First-principles data

crystal  system  functional  remark  result
SiH3(NMe2) adsorbed on bare β-Si3N4(0001)  intact molecule, surface coverage 0.67 nm^-2  ωB97M-V//r²SCAN+rVV10  not checked against measurements; the surface is metastable, as it has a lower form; at best metastable, as a reacted form is lower in r2SCAN+rVV10  adsorption energy, negative when adsorption is favourable -2.38 eV
lone gold atom on a free-standing one-layer h-BN membrane with a 21.8° pentagon/heptagon tilt grain boundary of the B-B bonded type  as adsorbed, bottom-side approach  r²SCAN+rVV10  this method missed its lab check  height above the mid-plane of the sheet -2.20 angstrom
wurtzite AlN(0001) thin-film capacitor with its top and bottom Rh(110) electrodes shorted together  8 cation planes thick, fcc Rh strained to fit the film, abrupt single-domain model, at the interface that the polarization points away from  r²SCAN+rVV10  not checked against measurements  vertical distance between the outermost film cations and the electrode's surface plane 2.42 angstrom; rumpling of the electrode's first atomic plane 0.18 angstrom; areal charge density σ of the nearer electrode half from Bader analysis 1.90 e/nm²; ⟨q_Bader⟩ of the film's outermost N atoms -2.03 e; signed distance from the film's outermost cation plane to its outermost nitrogen atom (outward positive) 0.57 angstrom
Re on Mo's site beside O on S's site in free-standing monolayer 2H-MoS2  -  dielectric-dependent range-separated hybrid r²SCAN  a charge is only barely stable  lowest-energy charge state for a mid-gap Fermi level 1 e; maximum stable charge state 1 e; most negative thermodynamically stable charge -1 e
low-density a-InGaZnO4 model with ρ = 5.53 g·cm⁻³  Zn atom (bonded to 4 O; 2.36 Å from the defect) at an O vacancy holding two H (charge +2; as one H on metal and a hydroxyl; the missing O was bonded to 1 Ga and 2 Zn; nearest metals Ga at 2.1 Å, Zn at 2.2 Å, Zn at 2.5 Å, Zn at 3.3 Å and Ga at 3.9 Å)  r²SCAN  not checked against measurements; a learned potential made the glass; without the cell's charged background, about 0.2 eV higher per unit of positive charge; with the core hole its sign may differ  Zn 1s binding energy shift without final-state effects, relative to the Zn average in the defect-free film -0.37 eV; initial-state ΔBE(Zn 1s) vs. the same atom without the defect 0.09 eV
γ-InSe  Mo interstitial, chemical potentials referenced to the elemental phases  r²SCAN+rVV10 with HSE06 band edges  a lower state may be missing; not checked against measurements  E_form (EF at midgap) 3.09 eV; defect charge state q (EF at midgap) 2 e
the reaction Al(C2H5)(acac)* → Al(acac)* + C2H5* on Al/Ni-terminated NiAl(110)  acac: acetylacetonate  r²SCAN+rVV10//rev-vdW-DF2  the same calculation in rev-vdW-DF2 missed its lab check  activation energy from the adsorbed reactant 0.82 eV
CH3N(C)CH2CH adsorbed on Al/Co-terminated CoAl(110)  -  optB88-vdW//rev-vdW-DF2  the same calculation in rev-vdW-DF2 missed its lab check; the program warned about an electronic state  formation energy w.r.t. CH4(g) + NH3(g) + H2(g) 3.91 eV